First-principles data

compound  symmetry  case  method  remark  result
hexagonal lanthanum(III) oxide  P-3m1  Al atom occupying a La lattice site  HSE06  -  r_min(Al–O), charge state q = +3 1.77 Å; distance of the Al atom from the lattice site, charge +3 0.60 Å; r_min(Al–O), charge state q = +2 1.76 Å; distance of the Al atom from the lattice site, charge +2 0.62 Å; r_min(Al–O), charge state q = 0 1.79 Å; distance of the Al atom from the lattice site, charge 0 0.85 Å
first transition state in the aqueous cleavage of the Si-O bond of Si(OH)3-OCH3 (a cluster model of deposited SiO2) by water (helped by H3PO4)  -  3 further explicit waters, etchant at 1 mol/L, associative path; at this point: Si-O forms and H transfer  B3LYP-D4/C-PCM  -  Si–O distance to the leaving group 1.773 Å; absolute value of the imaginary frequency 412 1/cm; silicon–oxygen separation along the forming bond 2.109 Å; ∠(forming bond, bond to LG) 179 degrees
Cl/diamond(100), coverage 4.0 Cl nm⁻², adsorbed on the clean 2×1 reconstruction with symmetric dimers  -  1.01 nm^2 surface supercell  r²SCAN+rVV10  from a provisional projection; r2SCAN+rVV10's magnetism here may be an artefact  average ICOHP of the Cl-C bonds for added Cl coordinated to 1 C -8.63 eV; mean chlorine–carbon bond order (ICOBI) for added chlorine bound to 1 C 0.98
cubic CoAl (cobalt monoaluminide)  Pm-3m  [100] tensile deformation with full transverse and shear relaxation  r2SCAN  run without spin, though a magnetic state lies lower at the highest stress; past the first instability in r2SCAN  ΔV/V_0 at 57.5% tensile strain 24.8 %; ΔV/V_0 at 60% tensile strain 26.4 %; ΔV/V_0 at 62.5% tensile strain 27.9 %; ΔV/V_0 at 65% tensile strain 29.3 %; ΔV/V_0 at 67.5% tensile strain 31.2 %; ΔV/V_0 at 70% tensile strain 32.6 %
zinc-blende ZnSe  F-43m  vacancy of Se, net spin 1 μB at charge +1 and 0 μB at charge 0  DD-r²SCAN  one charge is never the lowest (negative U); from an extrapolated curve; such values missed their lab check  Franck–Condon relaxation energy in charge state +1 after a vertical transition from charge state 0 1.35 eV
orthorhombic ZnMgO2  Pmc2_1  N atom occupying an O lattice site, ordered alloy, lattice site 2a, coordination shell Mg ×2, Zn ×2 at avg. 1.98 Å  r²SCAN with HSE06 band edges  the host's gap may be too narrow; this method missed its lab check  (+/0) thermodynamic transition level above the valence band edge 0.98 eV; (+/0) thermodynamic transition level below the conduction band edge 2.88 eV; (0/-) thermodynamic transition level above the valence band edge 2.42 eV; (0/-) thermodynamic transition level below the conduction band edge 1.44 eV
amorphous InZnO_x (In/Zn = 1/3)  -  Zn atom (bonded to 4 O; 2.67 Å from the defect) at interstitial H (charge -1; as H on metal; nearest metals Zn at 1.6 Å, Zn at 1.7 Å, Zn at 2.7 Å, In at 2.9 Å and Zn at 3.2 Å)  r2SCAN  not checked against measurements; a learned potential made the glass; usually not the lowest form at this charge; includes a lasting rearrangement of the glass; without the cell's charged background, about 0.2 eV higher per unit of positive charge; with the core hole its sign may differ  initial-state Zn 1s core-level shift (CLS) from the mean Zn binding energy in the defect-free film -0.55 eV; Zn 1s binding energy shift in the initial-state approximation, relative to the same atom without the defect -0.02 eV
zinc blende gallium monoarsenide  -  missing Ga atom complexed with a Si atom occupying a Ga lattice site, charge 0, Cs symmetry, local vibrational mode: the 3rd highest of 3  HSE06 at r²SCAN's lattice  the ground state's spin is unsure  ω_harm (64-site cell, 1 k-point) 364 1/cm